First-principles data

Q: What does CCSD(T)//ωB97X-D3(BJ) give for dissociative electron attachment to gas-phase SiF yielding F⁻ and Si (remark: not checked against measurements)?
A: The reaction threshold energy from thermochemistry at 0 K is 2.70 eV.

Q: What does B2GP-PLYP-D3(BJ)//ωB97X-D3(BJ) give for the gas-phase dissociative ionization e⁻ + Al(C5Me5)Me → AlMe + C5Me5⁺ + 2 e⁻ (remark: not checked against measurements)?
A: The reaction threshold energy from thermochemistry at 0 K is 8.64 eV.

Task: estimate the B2GP-PLYP-D3(BJ)//ωB97X-D3(BJ) result for dissociative electron attachment to gas-phase ReH yielding H⁻ and Re (remark: not checked against measurements).
Answer: reaction threshold energy from thermochemistry at 0 K 1.53 eV

Task: estimate the B2GP-PLYP-D3(BJ)//ωB97X-D3(BJ) result for dissociative electron attachment to gas-phase ZrCl₃(NCO) yielding ZrCl₂(NCO)⁻ + Cl (remark: not checked against measurements; a ground state's spin is unsure).
Answer: reaction threshold energy from thermochemistry at 0 K 3.64 eV

Task: estimate the CCSD(T)//ωB97X-D3(BJ) result for the gas-phase dissociative electron attachment e⁻ + GaMeF → GaF + CH3⁻ (remark: not checked against measurements).
Answer: reaction threshold energy from thermochemistry at 0 K 0.63 eV

Q: What does B2GP-PLYP-D3(BJ)//ωB97X-D3(BJ) give for the gas-phase dissociative electron attachment e⁻ + Nb(OEt) → Nb + OEt⁻ (remark: not checked against measurements)?
A: The reaction threshold energy from thermochemistry at 0 K is 2.72 eV.

Task: estimate the r2SCAN-D4//ωB97X-D3(BJ) result for the gas-phase dissociative ionization e⁻ + RhMe(CO) → Rh(CO)⁺ + CH3 + 2 e⁻ (remark: not checked against measurements).
Answer: reaction threshold energy from thermochemistry at 0 K 10.31 eV

Task: estimate the r2SCAN-D4//ωB97X-D3(BJ) result for the capture of a free electron by vapor-phase PtCl(CO) with dissociation to PtCl⁻ + CO (remark: not checked against measurements).
Answer: reaction threshold energy from thermochemistry at 0 K 0.73 eV

Task: estimate the B2GP-PLYP-D3(BJ)//ωB97X-D3(BJ) result for the gas-phase dissociative electron attachment e⁻ + BCl2(NEt2) → BCl2 + NEt2⁻ (remark: not checked against measurements).
Answer: reaction threshold energy from thermochemistry at 0 K 4.68 eV

Task: estimate the PBE0-D3(BJ)//ωB97X-D3(BJ) result for the gas-phase dissociative electron attachment e⁻ + B(NMe3) → B⁻ + NMe3 (remark: not checked against measurements).
Answer: reaction threshold energy from thermochemistry at 0 K 0.62 eV

Task: estimate the CCSD(T)//ωB97X-D3(BJ) result for the gas-phase ion-pair formation e⁻ + GeOI2 → GeOI⁺ (rearranged) + I⁻ + e⁻ (remark: not checked against measurements).
Answer: reaction threshold energy from thermochemistry at 0 K 7.26 eV

Q: What does ωB97M-V//ωB97X-D3(BJ) give for dissociative electron capture by gaseous SiHCl to give SiH + Cl⁻ (remark: not checked against measurements)?
A: The reaction threshold energy from thermochemistry at 0 K is 0.92 eV.

Q: What does r2SCAN-D4//ωB97X-D3(BJ) give for the gas-phase dissociative electron attachment e⁻ + Co(NMe2) → Co + NMe2⁻ (remark: not checked against measurements; a ground state's spin is unsure)?
A: The reaction threshold energy from thermochemistry at 0 K is 1.88 eV.

Task: estimate the B2GP-PLYP-D3(BJ)//ωB97X-D3(BJ) result for the gas-phase dissociative electron attachment e⁻ + SiH3(vinyl) → SiH2(vinyl)⁻ + H (remark: not checked against measurements).
Answer: reaction threshold energy from thermochemistry at 0 K 2.54 eV

Task: estimate the r2SCAN-D4//ωB97X-D3(BJ) result for electron-impact ion-pair formation from gas-phase In(SiH₃)₃ yielding In(SiH₃)₂⁺ and SiH₃⁻ (remark: not checked against measurements).
Answer: reaction threshold energy from thermochemistry at 0 K 7.28 eV

Task: estimate the PBE0-D3(BJ)//ωB97X-D3(BJ) result for the electron-induced dipolar dissociation of gaseous RhOCl₂ into O⁻ and RhCl₂⁺ (remark: not checked against measurements; a ground state's spin is unsure).
Answer: reaction threshold energy from thermochemistry at 0 K 12.00 eV

Q: What does r2SCAN-D4//ωB97X-D3(BJ) give for the gas-phase dissociative ionization e⁻ + ZrMe4 → ZrMe3⁺ + CH3 + 2 e⁻ (remark: not checked against measurements)?
A: The reaction threshold energy from thermochemistry at 0 K is 9.27 eV.

Task: estimate the ωB97M-V//ωB97X-D3(BJ) result for dissociative electron attachment to gas-phase AsS yielding S⁻ and As (remark: not checked against measurements).
Answer: reaction threshold energy from thermochemistry at 0 K 1.85 eV

Q: What does r2SCAN-D4//ωB97X-D3(BJ) give for the gas-phase dissociative ionization e⁻ + HfMe4 → HfMe3 + CH3⁺ + 2 e⁻ (remark: not checked against measurements)?
A: The reaction threshold energy from thermochemistry at 0 K is 13.46 eV.

Task: estimate the r2SCAN-D4//ωB97X-D3(BJ) result for the gas-phase dissociative electron attachment e⁻ + ZrCp2Me → ZrCpMe⁻ + Cp (remark: not checked against measurements; a ground state's spin is unsure).
Answer: reaction threshold energy from thermochemistry at 0 K 3.87 eV

Task: estimate the CCSD(T)//ωB97X-D3(BJ) result for the gas-phase ion-pair formation e⁻ + SiCl(OMe) → Si(OMe)⁺ + Cl⁻ + e⁻ (remark: not checked against measurements).
Answer: reaction threshold energy from thermochemistry at 0 K 7.30 eV

Task: estimate the r2SCAN-D4//ωB97X-D3(BJ) result for the gas-phase dissociative ionization e⁻ + RuCpEt(CO) → RuCp(CO)⁺ + C2H5 + 2 e⁻ (remark: not checked against measurements).
Answer: reaction threshold energy from thermochemistry at 0 K 9.44 eV

Q: What does CCSD(T)//ωB97X-D3(BJ) give for the electron-induced dipolar dissociation of gaseous AsOF₃ into F⁻ and AsOF₂⁺ (remark: not checked against measurements)?
A: The reaction threshold energy from thermochemistry at 0 K is 11.96 eV.

Task: estimate the B2GP-PLYP-D3(BJ)//ωB97X-D3(BJ) result for the gas-phase ion-pair formation e⁻ + NbMe2 → NbMe⁺ + CH3⁻ + e⁻ (remark: not checked against measurements).
Answer: reaction threshold energy from thermochemistry at 0 K 9.49 eV